Computed values

Calculations on SiO2 (Cc) (P = 3 GPa) with r2SCAN meta-GGA yield a d_max from O to its first coordination shell of 1.620 angstrom and a relative change in volume ΔV/V0 of -10.98 %.
Calculations on Si2N2O (Cmc2_1) (P = 4 GPa) with DFT (PBEsol) yield a d_max from O to its first coordination shell of 1.629 angstrom and a relative change in volume ΔV/V0 of -3.368 %.
Calculations on Li2PdO2 (Immm) (-0.75% [010] uniaxial strain) with DFT (PBEsol) yield a d_max from O to its first coordination shell of 2.042 angstrom and an average transverse strain of 0.139 %.
With r2SCAN meta-GGA, we obtain for cristobalite-like BPO4 (+1.5% (001) biaxial strain, out-of-plane dimension fixed) (remark: doubtful) a d_max from O to its first coordination shell of 1.528 angstrom.